Computed values

At the DFT-PBEsol level, a neutral yttrium-on-sodium antisite (Y_Na) in monoclinic CoNaO₆WY (P2₁, monoclinic) (supercell of 40 atoms) (remark: doubtful) shows a theoretical HOMO-LUMO gap of 0.000 eV.

According to hybrid DFT (HSE06), a neutral sulfur vacancy (V_S) (next to 4 Zn) in monoclinic Cd₂S₃Se₂Zn₃ (Cm, monoclinic) (supercell of 30 atoms) has a theoretical max. energy gap near EF of 1.895 eV and a theoretical HOMO-LUMO gap of 1.895 eV.

According to MACE-MPA-0 (machine-learned potential), RbNa2SbO4 (I-42m) has a C44 of 19.55 GPa, a νH of 0.293, a longitudinal wave velocity of the polycrystalline aggregate of 3.949 km/s, a transverse sound velocity vt of the polycrystalline aggregate of 2.137 km/s and a Debye temperature from elastic wave velocities of 271.4 K.

At the r2SCAN+D3(BJ) level, a neutral W-on-Pt antisite (site 1 of 2) in WMo5Ir4Pt2 (Pmm2) (48-atom cell, from the pure elements) shows an energy of formation of 1.56 eV.

According to MVS, orthorhombic barium monosilicide (010) (Pnma, orthorhombic) (slab thickness = 6.1 Å) has a density of states N(E) averaged over approximately EF ± 0.2 eV of 1.017 states/eV per atom.

At the LDA (VWN) level, tetragonal Ge₄TiV₄Zr (P4/m, tetragonal) shows a density of states N(E) averaged over approximately EF ± 0.4 eV of 0.673 states/eV per atom.

At the MACE-MPA-0 (machine-learned potential) level, Zn substituting for Co in CoPtNi2Al2 (P4mm) (1 in 4) shows a ΔE_sub of 0.06 eV.

According to hybrid DFT (HSE06), orthorhombic NiSiW (001) (Pnma, orthorhombic) (slab thickness = 3.5 Å) has a WF of 4.26 eV.